Calculated properties

Calculations on an O atom (neighbours Ga at 1.85 Å (which has 3 O), Ga at 1.88 Å (4 O), In at 2.16 Å (5 O); 3.07 Å from the defect) at an O vacancy (charge +1; the missing O was bonded to 1 In and 2 Ga; nearest metals Ga at 1.9 Å, In at 2.2 Å, Ga at 2.6 Å, Zn at 3.2 Å and Zn at 3.3 Å) in InGaZnO₄ in a low-density amorphous state at 4.75 g/cm³ with LAK on r2SCAN geometries (remark: a learned potential made the glass; this form is never the stable one in HSE06) yield a net s spin on the atom (in its PAW sphere) of 0.007 electrons and a net p spin on the atom (in its PAW sphere) of 0.045 electrons.